When tetragonal (P42/nmc) ZrO2 with Sr on 3.12% of the cation sites and W on 3.12% of the cation sites (stress-free, one quasi-random Zr30SrWO64 cell) is calculated with r²SCAN+rVV10, the density (ρ) is 6.155 g/cc and the ω_eff of the polar phonons is 217 cm⁻¹.
When tetragonal (P42/nmc) HfO2 with Sc on 6.25% of the cation sites and Ta on 6.25% of the cation sites (stress-free, one quasi-random Hf28Sc2Ta2O64 cell) is calculated with r²SCAN+rVV10, the density (ρ) is 10.205 g/cc.
When Ce:ZrO₂ in the monoclinic P21/c structure at 6.25% cation substitution, the dopants filling consecutive adjacent cation planes normal to the polar phase's c axis (Zr₃₀Ce₂O₆₄ cell at its equilibrium lattice parameters) is calculated with r²SCAN+rVV10, the density (ρ) is 5.906 g/cc and the ω_eff of the polar phonons is 340 cm⁻¹.
We ran r²SCAN+rVV10 on tetragonal (P42/nmc) HfO2 with Gd on 12.5% of the cation sites, Ce on 6.25% of the cation sites and compensating vacancies on 3.12% of the O sites (stress-free, one quasi-random Hf26Gd4Ce2O62 cell) (remark: the tetragonal cell is distorted, and is tetragonal only on average) and found that its density (ρ) is 9.925 g/cc and its ω_eff of the polar phonons is 253 cm⁻¹.
We ran r2SCAN meta-GGA on amorphous Ni50Zr50 (remark: not checked against measurements; a learned potential made the glass) and found that its density is 7.52 g/cm³ and its rough bulk modulus is 140 GPa.
When glassy Zr₄₁Si₁₁N₄₈ (without spin polarization) is calculated with RPBE on rescaled r²SCAN cells (remark: not checked against measurements; a learned potential made the glass), the mass per unit volume is 5.31 g/cc.
We ran r²SCAN+rVV10 on polar orthorhombic (Pca21) HfO₂ with 6.25% Si on the cation sites, the dopants filling adjacent cation planes in turn, normal to the b axis (Hf₃₀Si₂O₆₄ cell at its equilibrium lattice parameters) and found that its density (ρ) is 10.129 g/cc and its ω_eff of the polar phonons is 284 cm⁻¹.
When In- and Nb-codoped o-HfO₂ (Pca2₁), In at 6.25% and Nb at 6.25% of the cation sublattice (zero pressure, one Hf₂₈In₂Nb₂O₆₄ SQS) is calculated with r²SCAN+rVV10, the density (ρ) is 10.093 g/cc and the ω_eff of the polar phonons is 307 cm⁻¹.